{"compound": "Ti5CuSb2", "space_group": "I4/mcm", "method": "DFT (r2SCAN)", "formation energy per atom [eV per atom]": -0.44}
{"compound": "NiGeS", "space_group": "P21/c", "method": "DFT (r2SCAN)", "formation energy per atom [eV per atom]": -0.42}
{"compound": "antimonyl iodide (SbOI)", "space_group": "P4/nmm, tetragonal", "method": "vdW-DF3-opt2", "formation energy per atom [eV per atom]": -0.93}
{"compound": "ordered Hf₀.₂₅Zr₀.₇₅Os", "space_group": "I4/mmm, tetragonal", "method": "DFT (r2SCAN)", "formation energy per atom [eV per atom]": -0.66}